DFT results

| Compound | Symmetry | Case | Theory | Surface energy γ [J m⁻²] |
|---|---|---|---|---|
| Hf₂N₂Te(10-11) | No. 164 | - | DFT (PBEsol) | 0.91 |
| CsPd₂GeAs(001) | No. 11 | - | r2SCAN meta-GGA | 0.28 |
| V2W | Fmmm | (113) surface | r2SCAN meta-GGA | 2.97 |
| Nb₃S₄(111) | No. 58 | - | r2SCAN+rVV10 | 1.46 |